{"formula": "Mg2S3SeSn2", "sg": "R-3m", "xc": "PET-OMAD-S (machine-learned potential)", "ΔEf [eV/atom]": -0.92}
{"formula": "IrS2", "sg": "R-3m", "xc": "MN12-L", "average Fermi velocity [10⁵ m/s]": 2.917}
{"formula": "Mg4Pt2SrY", "sg": "Amm2", "case": "ε_[100] = -1%, uniaxial", "xc": "rev-vdW-DF2", "computed energy band gap [eV]": 0.00}
{"formula": "BaOPdS2", "sg": "Cmcm", "xc": "r2SCAN meta-GGA", "volume [Å^3/atom]": 20.3}
{"formula": "RuCo4Al5", "sg": "P4/mmm", "xc": "DFT (PBEsol)", "electronic DOS in a window of about ±0.2 eV centered on the Fermi energy [states/eV per atom]": 0.386, "arithmetic mean of the Voigt and Reuss shear moduli [GPa]": 124.9, "isotropic Young's modulus in the Voigt–Reuss–Hill (VRH) scheme [GPa]": 309.3, "elastic stiffness c11 [GPa]": 324.6, "elastic stiffness c12 [GPa]": 131.0, "elastic stiffness c13 [GPa]": 130.6}
{"formula": "ordered Ti0.75Zr0.25Ru", "sg": "C2/m", "case": "constrained to the Hf3ZrRu4 lattice", "xc": "r2SCAN meta-GGA", "average nearest-neighbor distance [Å]": 2.745, "Ti-site bond length averaged over the 8 nearest neighbours [Å]": 2.794}
{"formula": "AlIn5Sb6", "sg": "Pm", "xc": "PET-MAD-S 1.6 (machine-learned potential)", "arithmetic mean of the Voigt and Reuss shear moduli [GPa]": 21.15, "isotropic Young's modulus in the Voigt–Reuss–Hill (VRH) scheme [GPa]": 54.74, "Poisson's ratio (Hill)": 0.294, "calculated Vickers hardness (empirical relation) [GPa]": 3.193, "speed of sound (longitudinal, polycrystalline) [km/s]": 3.657, "transverse sound velocity vt of the polycrystalline aggregate [km/s]": 1.975}
{"formula": "NRu2", "sg": "I41/amd", "xc": "PBEsol+SOC", "electronic DOS in a window of about ±0.2 eV centered on the Fermi energy [states/eV per atom]": 1.209}
{"formula": "hafnium germanate", "sg": "Cmmm", "case": "(100) biaxial strain, ε = -3.6%", "xc": "HSE06 hybrid DFT", "cell length a [Å]": 6.593, "b-axis lattice constant [Å]": 6.377, "unit cell dimension c [Å]": 2.930, "mass per unit volume [g/cm³]": 8.495, "average nearest-neighbor distance [Å]": 1.907, "shortest O–neighbor distance in the first coordination shell [Å]": 1.876}
{"formula": "AlAs6GaIn4", "sg": "Cm", "case": "(001) biaxial strain, ε = +1.6%", "xc": "DFT (PBEsol)", "strain energy per atom [meV/atom]": 4.762, "⟨σ∥⟩ (tension positive) [GPa]": 1.837}
{"formula": "IO4Sb2Yb", "sg": "P4/mmm", "xc": "MACE-MPA-0 (machine-learned potential)", "lowest zone-center optical phonon frequency (negative if imaginary) [cm^-1]": 37.36}
{"formula": "ordered MoBr3.5Cl0.5", "sg": "Cm", "xc": "PBEsol+DMFT", "max. long-lived d moment (PM state) [Bohr magnetons]": 0.788, "instantaneous d-shell moment (maximum over sites) [Bohr magnetons]": 1.871, "quasiparticle mass enhancement factor m*/mb": 1.624}